- tetragonal Mg2Cd3HgTe6 in P-4m2, neutral Mg self-interstitial (Mg_i), 24-atom cell, from the pure elements: rev-vdW-DF2 (remark: doubtful: it includes the strain energy of another functional's geometry) E_f -0.21 eV